Simulation summary

InGaZnO<sub>4</sub> in a low-density amorphous state at 5.24 g/cm³, O atom (neighbours Ga at 1.82 Å (which has 4 O), Zn at 1.98 Å (5 O), In at 2.08 Å (5 O)), non-defective cell, melt-quench realization 7, spectrum broadened by 1 eV, photon energies calibrated using the experimental ZnO peak | LAK with a full core hole on r2SCAN geometries (remark: such values missed their lab check; a learned potential made the glass) | O K-edge absorption onset at a cross section of 0.25 Mb: 531.44 eV | spectral centroid E<sub>c</sub> of the oxygen K-edge absorption in the range 528 to 548 eV: 538.70 eV | energy position of peak 1 of 3 in the O K-edge X-ray absorption near-edge structure: 534.9 eV | energy of the 2nd of 3 peaks in the O K-edge XANES: 537.3 eV | O K-edge XAS peak energy E<sub>peak</sub> (3rd of 3): 542.9 eV